First-principles data

MgCd2ZnTe4 (Cm, #8), uniaxially strained by +0.5% along [001] / PBE / me* 0.09 m0
InAlGa2O6 (R3, #146), uniaxially strained by +3% along [1-100] / PBE / me* 0.22 m0
InGaAlN3 (Cm, #8) / PBE / me* 0.15 m0
Be3MgS2Se2 (R3m, #160) / PBEsol / me* 0.38 m0
HgZn5S6 (P3m1, #156) / PBEsol / me* 0.15 m0
NaAgCl2 (P3m1, #156) / PBEsol / me* 0.37 m0
ordered Ge0.5Si0.5O2 (Ima2, #46), at a pressure of 3 GPa / PBE / me* 0.53 m0
M'-LuTaO4 (P2/c, #13) / r2SCAN / me* 2.03 m0
CsLiTa2O6 (R3m) / PBE / me* 1.07 m0
InGa2P3 (Cm, #8), uniaxially strained by +0.75% along [100] / r2SCAN / me* 0.29 m0
cubic ZnS, -1.2% biaxial strain parallel to (001) / r2SCAN / me* 0.19 m0 [lab value: unstrained ZnS (cubic, F-43m): electron mass 0.34 m_e]
MgCdZn2S4 (P3m1, #156) / GLLB-SC / me* 0.21 m0
ordered Mg0.2Zn0.8Se (R3m, #160), keeping the CdZn4Se5 lattice / PBE / me* 0.10 m0
HfGeSi2O8 (P3m1, #156), at a pressure of 4.5 GPa / PBE / me* 0.63 m0
BaGa2ZrO6 (P4/mmm, #123) / PW91 / me* 0.60 m0
ordered GaP0.5As0.5 (P-4m2, #115), (100) plane strained biaxially by +1%, remaining dimensions unchanged / PW91 / me* 0.04 m0